At the DFT-PBEsol level, the (10-10) surface of ZnYMg (space group #189) (6.4 Å slab) shows an average DOS within approximately ±0.2 eV of the Fermi level of 1.123 states/eV per atom.

According to DFT-r2SCAN, a (110) film of TaRh2Al (about 10 Å thick, with Sn for the outermost Al) has an average DOS within approximately ±0.2 eV of the Fermi level of 0.559 states/eV per atom.

According to DFT-PBEsol, ordered Cs₁.₅Rb₁.₅Bi (space group #156) has an average DOS within approximately ±0.2 eV of the Fermi level of 0.557 states/eV per atom, a VRH shear modulus G of 4.72 GPa, a Young's modulus (Voigt–Reuss–Hill average) of 12.15 GPa, an elastic constant C11 of 17.09 GPa, an elastic constant C12 of 8.23 GPa and an elastic constant C13 of 3.58 GPa.

At the r²SCAN+D3(BJ) level, Ta5Te2 (space group I4/mmm) shows an average DOS within approximately ±0.2 eV of the Fermi level of 0.617 states/eV per atom.